Calculated properties

Task: estimate the r2SCAN+rVV10 result for Ge(110), with one H on each top Ge atom, after replacing 8.8 H per nm² by Cl (1.36 nm² cell) (remark: from a provisional projection).
Answer: average ICOHP of the Cl-Ge bonds for added Cl coordinated to 1 Ge -6.53 eV and mean Cl-Ge bond order (ICOBI) for added Cl bonded to 1 Ge 0.91